First-principles data

PBEsol run on Y2TaNbO8 (space group C2), -2% biaxial strain in the (001) plane (remark: doubtful) finished: me* = 1.50 m_e
PET-OMat-S (machine-learned potential) run on Hf2Ti2VSi3 (hafnium titanium vanadium silicide) (space group Pm, No. 6) finished: Hill shear modulus = 63.96 GPa, Hill-averaged Young's modulus = 166.4 GPa
PBE run on ordered Hg0.5Mg0.5S (space group P4/mmm, No. 123) finished: mean density of states in a window of roughly ±0.2 eV centred on EF = 0.214 states/eV per atom, avg. Fermi velocity vF = 5.830 10⁵ m/s
PBEsol run on intermetallic MnFePtNi9 (space group P4mm, No. 99), -2.4% biaxial strain in (110), no Poisson relaxation finished: average nearest-neighbour interatomic distance = 2.421 Å, d_min(Fe–first shell) = 2.407 Å, maximum first-shell Fe–neighbour separation r_max = 2.499 Å